Calculated properties

[MACE-MPA-0 (machine-learned potential)] Mg2LaPrPt2In6 in Pmm2, No. 25: speed of sound (shear waves, polycrystal) = 1.845 km s⁻¹, θ_D^el = 214.5 K
[MACE-MPA-0 (machine-learned potential)] Mn4Fe3CoAl4 in I4mm, No. 107: speed of sound (shear waves, polycrystal) = 3.733 km s⁻¹, θ_D^el = 538.6 K
[PET-OMat-S (machine-learned potential)] SrCa3Ir2Au2In8 in Cm: speed of sound (shear waves, polycrystal) = 1.628 km s⁻¹, θ_D^el = 188.0 K
[SevenNet-0 (machine-learned potential)] Ba3Mg3CdAu4 in Cm, No. 8: speed of sound (shear waves, polycrystal) = 1.275 km s⁻¹, θ_D^el = 140.3 K
[SevenNet-0 (machine-learned potential)] Mg8Si3GeO16 in Pm, No. 6: speed of sound (shear waves, polycrystal) = 4.480 km s⁻¹, θ_D^el = 669.1 K
[vdW-DF2] Ga4Si2SeS in I-4, No. 82: speed of sound (shear waves, polycrystal) = 2.793 km s⁻¹, θ_D^el = 315.1 K
[PET-OMAD-S (machine-learned potential)] BaMg6Ag2Au2 in Amm2, No. 38: speed of sound (shear waves, polycrystal) = 1.873 km s⁻¹, θ_D^el = 223.7 K
[MACE-MPA-0 (machine-learned potential)] Ti2NbNi3Cu3Al3 in Imm2: speed of sound (shear waves, polycrystal) = 2.963 km s⁻¹, θ_D^el = 417.0 K